Calculated properties

Ti5MoSe8 (P1), distant dopant pair by r2SCAN → shortest Mo–Mo distance 4.721 Å